Calculated properties

1T-SnSSe, Br incorporated on the S sublattice, 1 of 9 replaced | r²SCAN+rVV10 (remark: doubtful: it includes the strain energy of another functional's geometry) | ΔE_sub: -0.06 eV
skippenite (Bi2Se2Te) in R-3m, No. 166, 2D form, number of layers: 1 | PBE+D3(BJ) | electron affinity (EA): 4.70 eV
Al1 Ga1 O3(11-20) surface in R3c, No. 161, 7.3 Å thin film | PBE+D3(BJ) | electron affinity (EA): 4.57 eV
Pd in Fd-3m, (001) surface, 8.4 Å film | PBEsol (remark: doubtful) | density of states within about 0.2 eV of the Fermi energy: 1.962 states/eV per atom
2H-tungsten ditelluride in P63/mmc, No. 194, 2D form, number of layers: 1 | r2SCAN | theoretical smallest valence-to-conduction band gap at the same k-point: 1.197 eV
Li1 Rh2 Si2 in P4/mbm, No. 127, neutral missing Si atom, 30-atom supercell, referenced to the pure elements | PBE | formation enthalpy: 1.04 eV
Ca2CuO3, (001) film, about 12 Å thick | PBE+D3(BJ) (remark: doubtful) | density of states within about 0.2 eV of the Fermi energy: 0.115 states/eV per atom
Al4 As4 Ga1 Sb1(11-20) surface in R3m, No. 160, 4.1 Å thin film | optB88-vdW | theoretical band gap E_g: 1.83 eV